Within r2SCAN+rVV10, a surface Ti atom (bonded to 6 O; 1.5 Å below the adsorbate-free surface's top heavy atom) beside the adsorbed product of the step O-H* + Ti(OMe)4 → O-Ti(OMe)3* + MeOH on hydroxylated anatase TiO2(001), with 4.7 terminal OH per nm² (coverage 0.78 per nm²) (remark: the real surface's full reconstruction is left out; the product may have lower forms) is found to have a length of the shortest titanium–oxygen bond of 1.77 Å and a d_max(Ti–O) of 2.37 Å.